At the DFT-HSE06 level, a Ti_i center in c-Si shows a minimum Ti–Si interatomic distance in charge state +2 of 2.47 Å, a minimum Ti–Si interatomic distance in charge state +1 of 2.46 Å and a minimum Ti–Si interatomic distance in charge state 0 of 2.43 Å.

At the DFT-HSE06 level, a Ti_i center in tetragonal Ge1 Si3 in P-4m2, no. 115 (an ordered alloy) shows a minimum Ti–Si interatomic distance in charge state +2 of 2.50 Å.

At the DFT-HSE06 level, a Ti_C center in 3C-SiC in F-43m, no. 216 shows a minimum Ti–Si interatomic distance in charge state 0 of 2.26 Å and a distance of the Ti atom from the lattice site, charge 0 of 1.12 Å.